Simulation summary

crystal & symmetry & functional & electrons per atom (filled shells, Sc 3d) & band centre from the Fermi level (filled shells, Sc 3d) [eV] & electrons per atom (filled shells, Pd 4d) & band centre from the Fermi level (filled shells, Pd 4d) [eV] & electrons per atom (filled shells, Zn 3d) & band centre from the Fermi level (filled shells, Zn 3d) [eV] \\
\hline
Sc2Pd3Zn & P-3m1 & r²SCAN & 1.8 & -2.61 & 9.3 & -3.56 & 10 & -7.29 \\